Relaxed structures from a DFT study of a free-standing (110) film of 8 cation layers cut from monoclinic (P21/c) HfO2; with 1 H2O taken up on each face per 38 Å² cell

They can include metastable forms, forms that only their symmetry keeps from distorting, and reference structures, such as a clean host or a free molecule. Many lattices were held, and may come from another functional. Learned potentials proposed many of the starting structures, and made any amorphous part.

A film (4 H, 16 Hf and 34 O atoms), relaxed in r2SCAN+rVV10:
54
Lattice="5.2489 0 0 -0.8223 7.2154 0 0 0 30.5" pbc="T T F"
H 2.962 3.734 7.008
O 3.467 4.415 7.463
H 2.433 5.618 8.25
O 0.544 2.017 8.818
O 3.281 2.013 8.822
O 2.157 6.367 8.836
Hf 4.571 3.708 9.023
Hf 4.573 0.451 9.335
O -0.529 5.843 9.324
O 1.117 4.081 10.115
Hf 1.982 2.26 10.386
Hf 1.087 6.025 10.644
O 3.689 3.523 10.789
O 0.705 0.586 10.937
O 3.317 0.505 10.973
O -0.251 5.512 12.349
O 2.362 5.579 12.328
O 1.94 2.699 12.46
Hf 4.598 0.056 12.632
Hf 3.678 3.866 12.797
O 4.558 2.048 13.098
O 1.103 0.334 13.778
Hf 1.14 5.727 14.083
Hf 1.073 2.325 14.26
O 2.906 6.893 14.412
O -0.156 4.09 14.499
O 2.469 4.027 14.57
O 2.357 1.861 15.916
O 4.982 1.797 15.987
O 1.098 6.21 16.074
Hf 3.753 3.562 16.226
Hf 3.687 0.161 16.403
O 3.724 5.553 16.708
O 0.269 3.839 17.388
Hf 1.148 2.021 17.689
Hf 0.228 5.831 17.853
O 2.886 3.189 18.025
O 5.077 0.375 18.137
O 2.464 0.309 18.158
O 4.122 5.301 19.548
O 1.509 5.383 19.512
O 1.136 2.366 19.697
Hf 2.917 7.079 19.842
Hf 2.844 3.628 20.1
O 3.708 1.806 20.372
O 0.108 0.046 21.159
Hf 0.253 5.437 21.151
Hf 0.254 2.18 21.464
O 1.545 3.874 21.663
O 4.281 3.872 21.667
O 1.847 6.736 21.651
H 2.395 0.269 22.237
O 1.348 1.474 23.029
H 1.848 2.154 23.492
